Simulation summary

We ran r2SCAN on orthorhombic WPt in Amm2 and found that its formation enthalpy is -0.18 eV/atom.
When rhombohedral Hf₂Mn₃Ir in R-3m is calculated with r2SCAN (remark: not the ground state), the formation enthalpy is -0.48 eV/atom.
We ran PET-OMat-S (machine-learned potential) on orthorhombic Nb₅Pd in Cmmm and found that its formation enthalpy is -0.10 eV/atom.
When BeAg2SiS4 in I-42m is calculated with r2SCAN, the formation enthalpy is -0.62 eV/atom.
When rhombohedral H₆S₂IBr in R3m is calculated with PET-OMAD-S+D3(BJ) (machine-learned potential), the formation enthalpy is -0.35 eV/atom.
We ran r2SCAN on hexagonal Ti₂VAlC₂ in P6₃mc and found that its formation enthalpy is -0.85 eV/atom.
We ran MACE-MPA-0 (machine-learned potential) on rhombohedral Ni₆Te₃Se in R3 and found that its formation enthalpy is -0.20 eV/atom.
We ran SG4 on tetragonal Sc₆AgAuIn₄ in I4/mmm and found that its formation enthalpy is -0.52 eV/atom.
When tetragonal PdNi₃Ge₂ in P4mm is calculated with HSE06 (remark: doubtful: it includes the strain energy of another functional's geometry), the formation enthalpy is -0.42 eV/atom.
When TiWN in P31m is calculated with r²SCAN+rVV10, the formation enthalpy is -0.99 eV/atom.
We ran LDA on CsNaAg2Se2 in P-3m1 (remark: doubtful: it includes the strain energy of another functional's geometry) and found that its formation enthalpy is -0.66 eV/atom.
When CuTl3Sb2Te2 in P-4m2 is calculated with r²SCAN+SOC (remark: doubtful: it includes the strain energy of another functional's geometry), the formation enthalpy is -0.04 eV/atom.
We ran r²SCAN+D3(BJ)-ATM on tetragonal BeSe in P4₂/mnm and found that its formation enthalpy is -0.87 eV/atom.
We ran r2SCAN on ZrRu2N3 in P4/mmm and found that its formation enthalpy is -0.23 eV/atom.
When trigonal WPtS₃Te in P3m1 is calculated with HSE06 (remark: doubtful: it includes the strain energy of another functional's geometry), the formation enthalpy is -0.30 eV/atom.
When rhombohedral HgIn₄P₄Se in R3m is calculated with MACE-MPA-0 (machine-learned potential), the formation enthalpy is -0.23 eV/atom.
We ran optB88-vdW on rhombohedral GaP₃ in R-3m (remark: doubtful: it includes the strain energy of another functional's geometry) and found that its formation enthalpy is -0.10 eV/atom.
When trigonal CaMoAsO₆ in P312 is calculated with PBEsol (remark: doubtful), the formation enthalpy is -2.04 eV/atom.
We ran r²SCAN+rVV10 on tetragonal Zr₄HfRu in P4/mmm and found that its formation enthalpy is -0.20 eV/atom.
We ran LDA on hexagonal TiBiTe₂ in P-6m2 and found that its formation enthalpy is -0.45 eV/atom.
We ran optB88-vdW on rhombohedral GeBi₂S₂Te₂ in R3m and found that its formation enthalpy is -0.36 eV/atom.
When cubic PdPtSb in F-43m is calculated with rSCAN, the formation enthalpy is -0.27 eV/atom.
We ran PBEsol on cubic HfRuCoGa in F-43m and found that its formation enthalpy is -0.56 eV/atom.
Measurements on VCl3 (R-3) find a formation enthalpy of -137 kcal/mol (298 K). We ran SCAN on rhombohedral VCl₃ in R-3c (remark: doubtful: it includes the strain energy of another functional's geometry) and found that its formation enthalpy is -1.56 eV/atom.
We ran r²SCAN+SOC on hexagonal LaRh₃Al₂ in P6/mmm and found that its formation enthalpy is -0.96 eV/atom.
When orthorhombic Ca₆Pd₂SbAu₃ in Immm is calculated with r²SCAN+D3(BJ), the formation enthalpy is -0.83 eV/atom.
When Hf3N in R-3c is calculated with PBEsol, the formation enthalpy is -1.01 eV/atom.
We ran HSE06 on KLaSeTe in R3m and found that its formation enthalpy is -1.86 eV/atom.
We ran LDA on orthorhombic Ti₂InAl₃ in Cmmm and found that its formation enthalpy is -0.35 eV/atom.
We ran PET-MAD-S 1.6 (machine-learned potential) on Ti5MoSi2 in P-4m2 and found that its formation enthalpy is -0.51 eV/atom.
As measured, PtAl (P213) has a formation enthalpy of -47.95 kcal/mol (298 K). When B2 PtAl is calculated with HSE06, the formation enthalpy is -1.09 eV/atom.
When tetragonal K₂AlGaTe₄ in I-42m is calculated with HSE06, the formation enthalpy is -0.87 eV/atom.